When LaCu2 (space group P6/mmm) (at 2 GPa) is calculated with WC, the theoretical band gap is 0.0 eV.
We ran DFT-PBE on TlCu$_2$Br$_3$ (space group #63) (on the lattice of CsCu2Br3) (remark: doubtful) and found that its mean electron mass is 0.36 m_e.
When ordered AlSe$_{0.75}$S$_{0.25}$ (space group #156) is calculated with PBE0, the theoretical smallest direct gap is 3.800 eV.
We ran DFT-PBE on Sr2ZrTaO6 (space group P4/mmm) and found that its density of states within about 0.2 eV of the Fermi level is 0.173 states/eV per atom.